Simulation summary

Task: estimate the r²SCAN+rVV10 result for EtNH2 adsorbed on Si0.5Ge0.5(100)-(2×1), with one H on each dimer atom (coverage 0.82 per nm², intact) (remark: one random arrangement of the alloy).
Answer: total Bader charge summed over the adsorbate atoms, net of nuclear charge -0.01 e and VL shift upon adsorption -0.24 eV

Q: What does ωB97M-V//ωB97X-D3(BJ) give for the gas-phase dissociation GaH2(OiPr)⁺ → GaH(OiPr)⁺ + H (remark: not checked against measurements)?
A: The energy of dissociation at 0 K is 1.06 eV.

Q: What does r²SCAN+rVV10 give for isolated Li atom on a suspended pristine 1T-PtSe2 monolayer (remark: this method missed its lab check)?
A: The E_bind at the most favourable binding site, free-atom reference, positive when bound is 2.09 eV, the penetration transition-state energy vs. free atom is -0.22 eV, the formation energy at the most stable site, referenced to bulk Li is -0.47 eV and the ETS for penetration vs. bulk Li is 1.40 eV.

Task: estimate the HSE06-D3(BJ) on r²SCAN+rVV10 geometries result for a single MoSe2 sheet placed on a single polar sheet of CuBiP2Se6 (2×2 on 1×1 cells, the polar layer strained to fit, the polar layer's dipole towards MoSe2, which lies on its side with the Cu) (remark: not checked against measurements).
Answer: electrostatic potential difference (top vacuum minus bottom vacuum) 0.286 V